Computed values

Task: estimate the PBEsol ΔSCF on r2SCAN+rVV10 geometries result for a Si atom (in Cl2Si; bonded to 2 Cl, and to N of the surface) of the adsorbed product of the step N-SiCl3* + H → N-SiCl2* + HCl (earlier: SiCl4 binds at N-H and loses Cl as HCl) on β-Si3N4(0001) with 6.0 NH2 and 6.0 NH per nm² (coverage 0.67 per nm²) (remark: not checked against measurements; the product may have lower forms; less sure, as electrons probably drifted into a level that the hole pulls down).
Answer: core-level Si 2p3/2 binding-energy shift (relative to Si bonded to 4 Cl in gaseous SiCl4) -3.89 eV

Task: estimate the LAK ΔSCF on r2SCAN geometries result for an N atom (bonded to 5 Ti at 2.03 to 2.27 Å; 3.1 Å from the defect's centre; in the electrode's outer plane) at interstitial O (1.8 Å into the monoclinic ZrO2(010) from the electrode's outer plane) in a stack of monoclinic ZrO₂(010) sandwiched between TiN(001) electrodes with an excess of 5.5 O atoms/nm² (remark: atoms' shifts narrowly missed their lab check; one small model of the interface; includes a wider rearrangement of the stack).
Answer: core-level N 1s binding-energy shift (relative to the same atom without the defect) -0.17 eV

Q: What does r2SCAN+rVV10 with HSE06 band edges give for interstitial C in h-BN (P63/mmc) (remark: a lower state may be missing)?
A: The zero phonon line (electron capture at charge 0) is 3.33 eV, the relaxation energy (electron capture at charge 0) is 0.50 eV, the mean phonon energy (electron capture at charge 0) is 126 meV, the lower bound on the Huang Rhys factor (electron capture at charge 0) is 4.0, the classical barrier to nonradiative capture (electron capture at charge 0) is 3.97 eV and the emission width at 300 K (electron capture at charge 0) is 0.60 eV.

Q: What does ωB97X-D3(BJ) give for the Rh(CH₂CHCH₂)(CO)₂ + SiH₂Cl₂ → RhCl(CO)₂ + SiH₂ClCH₂CHCH₂ ligand-exchange transition state in the gas phase (singlet path, step 1 of 2)?
A: The Rh-C distance (bond that the reaction breaks) is 2.12 Å, the Rh-C Mayer bond order (bond that the reaction breaks) is 1.96, the Si-Cl distance (bond that the reaction breaks) is 2.18 Å, the Si-Cl Mayer bond order (bond that the reaction breaks) is 0.83, the Rh-Cl distance (bond that the reaction forms) is 2.45 Å and the Rh-Cl Mayer bond order (bond that the reaction forms) is 0.47.

Q: What does scalar-relativistic LDA give for a single gas-phase pair of neutral Ne and Ti atoms (lowest electronic state found, classical scattering by the repulsive part of the potential, by centre-of-mass energy) (remark: not checked against measurements)?
A: The momentum-transfer cross section (at 100 eV) is 2.50 Å², the momentum-transfer cross section (at 300 eV) is 1.35 Å², the momentum-transfer cross section (at 1000 eV) is 0.652 Å² and the momentum-transfer cross section (at 3000 eV) is 0.276 Å².

Task: estimate the r²SCAN result for an O atom (bonded to 1 In, 1 Ga and 2 Zn; 2.87 Å from the defect) at an O vacancy holding one H (charge -1; as H on metal; the missing O was bonded to 1 In, 1 Ga and 2 Zn; nearest metals Ga at 1.9 Å, Zn at 2.1 Å, In at 2.3 Å, Ga at 2.4 Å and Zn at 2.5 Å) in amorphous InGaZnO4 (cooled at 270 K/ps) (remark: not checked against measurements; a learned potential made the glass; metals trap two of the electrons, and in HSE06 such forms are almost never as stable as charge +1; without the cell's charged background, about 0.2 eV higher per unit of positive charge; with the core hole its sign may differ).
Answer: initial-state O 1s binding-energy shift (relative to its element's mean in the defect-free film) 0.32 eV and initial-state O 1s binding-energy shift (relative to the same atom without the defect) 0.01 eV

Q: What does ωB97M-V//r2SCAN+rVV10 give for the reaction Si-H* + Mo(MeCp)(CO)2(NO) → Si-Mo(CO)2(NO)* + MeCpH (Mo(MeCp)(CO)2(NO) = dicarbonyl(methylcyclopentadienyl)(nitrosyl)molybdenum) on Si(100)-(2×1), with one H on each dimer atom (1.18 nm² cell) (remark: r2SCAN+rVV10 missed its lab check on barriers)?
A: The activation barrier (from the adsorbed state) is 2.51 eV and the transition-state energy (relative to the separated reactants) is 1.80 eV.

Q: What does HSE06 on r2SCAN geometries give for an H atom (neighbours Zn at 1.71 Å (which has 3 O), Zn at 1.78 Å (4 O), Zn at 2.05 Å (4 O); nearest O at 2.52 and 2.60 Å) at interstitial H (charge 0; as H on metal; nearest metals Zn at 1.7 Å, Zn at 1.8 Å, Zn at 2.1 Å, Zn at 3.5 Å and Ga at 3.5 Å) in amorphous phase of In-Ga-Zn-O with 2:1:3 cation stoichiometry (remark: a learned potential made the glass; the structure isn't a minimum in HSE06; this form is never the stable one in HSE06)?
A: The isotropic ¹H hyperfine coupling is 565 MHz, the principal ¹H hyperfine value (smallest in size) is 564 MHz, the principal ¹H hyperfine value (middle in size) is 565 MHz and the principal ¹H hyperfine value (largest in size) is 566 MHz.

Q: What does rev-vdW-DF2 give for solid Ti(C8H11)2Cl2 (C8H11 has SMILES Cc1c[c-](C)cc1C) (molecular crystal, space group C2/c, 2 formula units per primitive cell)?
A: The density is 1.489 g/cm³ and the lattice constant along the unique axis is 6.560 Å.

Task: estimate the r²SCAN result for an In atom (bonded to 5 O; 3.70 Å from the defect) at interstitial H (charge -1; as H on metal; nearest metals Zn at 1.7 Å, Zn at 1.8 Å, In at 2.8 Å, Zn at 2.9 Å and Zn at 3.1 Å) in amorphous indium-zinc oxide (1:1 In:Zn) (remark: not checked against measurements; a learned potential made the glass; usually not the lowest form at this charge; without the cell's charged background, about 0.2 eV higher per unit of positive charge; with the core hole its sign may differ).
Answer: initial-state In 1s binding-energy shift (relative to its element's mean in the defect-free film) -0.12 eV and initial-state In 1s binding-energy shift (relative to the same atom without the defect) -0.10 eV

Q: What does ωB97M-V//ωB97X-D3(BJ) give for gaseous Ge(NCO)4 (name: tetrakis(isocyanato)germane)?
A: The Ge 4s share of the extra electron's orbital in the relaxed anion is 29 %, the Ge 4p share of the extra electron's orbital in the relaxed anion is 25 %, the N 2p share of the extra electron's orbital in the relaxed anion is 19 %, the O 2p share of the extra electron's orbital in the relaxed anion is 11 %, the C 2p share of the extra electron's orbital in the relaxed anion is 8 % and the N 2s share of the extra electron's orbital in the relaxed anion is 6 %.

Task: estimate the r²SCAN result for interstitial Ag in InAl7N8 (Cm) (an ordered alloy) (remark: this charge state isn't settled).
Answer: Bader charge of the Ag atom (defect charge +2) 0.28 e

Q: What does PBE0-D3(BJ)//ωB97X-D3(BJ) give for the gas-phase dissociative ionization e⁻ + SeH(SMe) → Se(SMe) + H⁺ + 2 e⁻ (remark: not checked against measurements)?
A: The thermochemical threshold energy at 0 K is 16.29 eV.

Q: What does ωB97M-V//ωB97X-D3(BJ) give for gaseous HfCp(OMe)3 (name: (cyclopentadienyl)trimethoxohafnium) (remark: not checked against measurements)?
A: The vertical ionization energy is 8.84 eV and the adiabatic ionization energy is 8.07 eV.

Q: What does rev-vdW-DF2 with HSE06 band edges give for O-site Se (Se_{O}) in m-zirconium(IV) oxide (on the 4e site with 3 Zr + 1 O neighbours at a mean 2.21 Å, with the pure elements as reservoirs) (remark: not checked against measurements)?
A: The formation energy with Fermi level in mid gap is 6.15 eV and the most stable charge with Fermi level in mid gap is 0.00 e.

Task: estimate the HSE06 on r2SCAN+rVV10 geometries result for the polar Pca2₁ phase of Hf₀.₅Zr₀.₅O₂ with 6.25 cat.% Ti (clamped to the polar phase's (001) plane at -1% biaxial strain, in its own lowest orientation, one quasi-random Hf15Zr15Ti2O64 cell) (remark: not checked against measurements).
Answer: highest filled level relative to the polar Pca21 film's (aligned at the anions) 0.00 eV and lowest empty level relative to the polar Pca21 film's (aligned at the anions) 0.00 eV

Q: What does optB88-vdW//r2SCAN+rVV10 give for the reaction O-H* + acetone → O-(acetone·H)* on amorphous SiO₂ with 4.1 OH per 100 Å² of surface (1.45 nm² cell) (remark: not checked against measurements; one patch of a glass that a learned potential made; the slab has a lower form)?
A: The reaction energy (from the separated reactants to the adsorbed products, with the surface annealed) is -0.57 eV.

Task: estimate the RPBE//r2SCAN+rVV10 result for the reaction Si-H* + HfCl4 → Si-HfCl3* + HCl (ligand exchange on a hydrogen-ended surface) on H-terminated Si₀.₅Ge₀.₅(100)-(2×1) with one H per dimer atom (1.22 nm² cell) (remark: not checked against measurements; one random arrangement of the alloy).
Answer: adsorption energy before reaction (negative if bound) 0.40 eV, reaction energy (from the separated reactants to the separated products) 1.77 eV, reaction energy (from the separated reactants to the adsorbed products, before desorption) 1.96 eV and desorption energy of the gaseous product -0.19 eV

Q: What does PW6B95-D3(BJ)//ωB97X-D3(BJ) give for the gas-phase silylation Co(CH2CHCH2)(CO)3 + SiH2Cl2 → Co(SiHCl2)(CO)3 + CH3CHCH2 (remark: not checked against measurements; part of the path wasn't followed, so the barrier may be higher)?
A: The activation enthalpy at 298 K (from separated reactants, singlet path) is 79.7 kJ/mol.

Q: What does B3LYP-D4/C-PCM with 12 explicit outer waters give for aqueous-phase [Sn(OH)₂(H₂O)] (trigonal pyramidal, singlet)?
A: The mean bond length from Sn to hydroxide is 2.107 Å, the mean bond length from Sn to water is 2.325 Å, the mean number of hydrogen bonds donated to the outer waters is 3 and the mean number of hydrogen bonds accepted from the outer waters is 4.5.

Task: estimate the r2SCAN+rVV10 result for one H2 molecule in amorphous SiOCN with 11 at.% H (Si₄₀O₄₀N₁₈C₁₀H₁₄ model) (at one cell's lowest site, centred 2.63 Å from the nearest atom of the undisturbed glass, closest contact H to H 2.58 Å, at rest) (remark: the glass is a bond-switching model).
Answer: harmonic wavenumber of the guest with the glass held still (highest mode) 4340 cm-1, harmonic wavenumber of the guest with the glass held still (2nd highest mode) 310 cm-1, harmonic wavenumber of the guest with the glass held still (3rd highest mode) 210 cm-1, harmonic wavenumber of the guest with the glass held still (4th highest mode) 160 cm-1 and harmonic wavenumber of the guest with the glass held still (5th highest mode) 140 cm-1

Task: estimate the B2GP-PLYP-D3(BJ)//ωB97X-D3(BJ) result for the gas-phase dissociative ionization e⁻ + GeMe2(vinyl) → GeMe(vinyl)⁺ + CH3 + 2 e⁻ (remark: not checked against measurements).
Answer: thermochemical threshold energy at 0 K 9.75 eV

Q: What does HSE06 on r2SCAN geometries give for an extra Ga atom in amorphous AlN (charge +1, mean over cells) (remark: not checked against measurements; a learned potential made the glass; charge or spin leaves the guest in some cells; a lower path may be missing)?
A: The barrier to migrate 10 Å from its lowest site is 3.70 eV.

Task: estimate the TASK on r2SCAN geometries result for N-doped SiGe (F-43m, 3.7×10²⁰ cm⁻³, 1.56% of Ge sites substituted) (ordered alloy, periodic array of neutral dopants, at the undoped r2SCAN lattice, site symmetry 3m, no spin-orbit coupling) (remark: not checked against measurements).
Answer: energy of the conduction valley at L relative to the band edge (undoped host) 0.541 eV